Simulation summary

| compound | symmetry | case | method | remark | result |
|---|---|---|---|---|---|
| CrGa | I41/amd | - | DFT-r2SCAN | not the ground state | net moment 1.67 μB/atom |
| Fe3N8 | R-3m | spins parallel | WC | - | largest spin moment on one atom 1.046 μB |
| SiSn | P63mc | - | DFT-PBEsol | without LO-TO splitting | top optical phonon 345 cm-1 |
| wolframite-type TaGaO$_4$ | - | +1% isotropic strain within the (001) plane | MACE-MPA-0+D3(BJ) (machine-learned potential) | - | energy relative to the unstrained cell 2.236 meV/atom; mean in-plane stress, positive in tension 3.247 GPa |